S/Ru(10-10) with 4.4 S atoms nm⁻² adsorbed on the originally clean surface, 0.92 nm² slab cell by r²SCAN+rVV10 (remark: from a provisional projection; r2SCAN+rVV10's magnetism here may be an artefact) → mean S-Ru ICOHP (added S bonded to 4 Ru) -2.64 eV, mean S-Ru bond order ICOBI (added S bonded to 4 Ru) 0.42